## ordered WSi0.75Ge1.25 in Imm2, at 10 GPa
r²SCAN results
maximum first-shell bond length around germanium: 2.704 angstrom
ΔV/V0: -4.330 %

## Sr2Ru4Ge2AsP in Amm2
r²SCAN results
maximum first-shell bond length around germanium: 2.436 angstrom